| Compound | Case | Functional | Remark | Result |
|---|---|---|---|---|
| H-passivated Si(001)-(2×1) | reaction H* + H* → H2(g) (recombinative desorption) at the two atoms of one dimer (Ge-H and Ge-H), A = 2.36 nm² per surface cell | transition-state theory on RPBE//r²SCAN+rVV10 | r2SCAN+rVV10 missed its lab check on barriers | log10(k/s⁻¹) at 400 °C -1.3; log10(k/s⁻¹) at 600 °C 2.1; log10(k/s⁻¹) at 800 °C 4.3; log10(k/s⁻¹) at 1000 °C 5.8 |
| otherwise H-terminated Si(001)-(2×1) | reaction GeH4(g) → GeH3* + H* (dissociative adsorption) at the two atoms of one dimer (bare Si and bare Si), A = 2.36 nm² per surface cell | transition-state theory on r²SCAN+rVV10 | this method missed its lab check on barriers | log₁₀ of the first-order rate constant for reaction from the adsorbed state, in s⁻¹, at 800 °C 10.7 |
| amorphous SiO2 with 4.1 OH per nm² | reaction O-H* + SiH3(NSi2H6) → O-SiH3* + disilazane (first ligand exchange), 1.45 nm² cell | transition-state theory on ωB97M-V//r²SCAN+rVV10 with a CCSD(T) cluster correction | r2SCAN+rVV10 missed its lab check on barriers; one patch of a glass that a learned potential made | log₁₀ of the first-order rate constant for reaction from the adsorbed state, in s⁻¹, at 300 °C 5.3; log₁₀ of the first-order rate constant for reaction from the adsorbed state, in s⁻¹, at 400 °C 6.1 |